At the VASP (tuned hybrid, single points) level, a hole in corundum Al2O3 at strains of +1% and 0% shows a polaron binding energy of 0.781 eV, a hopping barrier height of 0.299 eV and an optical depth of the localised level of 2.83 eV. At the DFT code (PBEsol with a tuned U) level, a hole in corundum In2O3 at strains of −1% and +1% shows a polaron binding energy of 0.149 eV, a hopping barrier height of 0.308 eV and an optical depth of the localised level of 1.37 eV. According to HSE with exact exchange tuned to Koopmans' condition for each design, a hole polaron in MgO strained by +1% and +0.5% has a polaron binding energy of 0.373 eV, a hopping barrier height of 0.103 eV, an optical depth of the localised level of 1.78 eV and an energy retained after loss of the hole of 0.000 eV. At the DFT code (PBEsol with a tuned U) level, a hole in corundum Ga2O3 at strains of +1% and +3% shows a polaron binding energy of 0.746 eV, a hopping barrier height of 0.498 eV and an optical depth of the localised level of 2.59 eV. At the VASP (tuned hybrid, single points) level, a hole polaron in zircon-structured HfSiO4 strained by −1% and 0% shows a polaron binding energy of 0.406 eV, a hopping barrier height of 0.268 eV and an optical depth of the localised level of 2.00 eV. At the HSE with exact exchange tuned to Koopmans' condition for each design level, a hole in rutile SnO2 under strains of +1% and −2% shows a polaron binding energy of 0.273 eV, a hopping barrier height of 0.352 eV, an optical depth of the localised level of 1.70 eV and an energy retained after loss of the hole of 0.000 eV.